Computed values

HSE06 gives Ru2TaV (space group P4/mmm) a ΔHf of -0.36 eV per atom.